Computed values

Formula & Space group & System & Theory & Remark & Result \\
\hline
orthorhombic ordered Mg$_{0.4}$Hg$_{0.2}$Zn$_{0.4}$Te & Imm2, orthorhombic & neutral mercury self-interstitial ($\mathrm{Hg_{i}}$), 30-atom cell, from the pure elements & N12 & doubtful: it includes the strain energy of another functional's geometry & E$_{form}$ 1.1 eV \\
tetragonal intermetallic CoIn$_5$ & I4/mcm, tetragonal & - & SevenNet-0 (machine-learned potential) & - & G$_{VRH}$ 11.90 GPa; VRH-averaged elastic modulus E 33.61 GPa; elastic constant C$_{11}$ 86.39 GPa; elastic constant C$_{12}$ 51.60 GPa; elastic constant C$_{13}$ 53.14 GPa; elastic constant C$_{33}$ 86.59 GPa \\
tetragonal intermetallic Mn$_2$Fe$_5$Ni$_7$ & P4/mmm, tetragonal & - & AM05 & doubtful: it includes the strain energy of another functional's geometry & formation energy 0.0 eV per atom \\
V5Mo3 & P4/mmm & (110) surface, 10.7 Å film & HISS & - & calculated bandgap energy 0.0 eV \\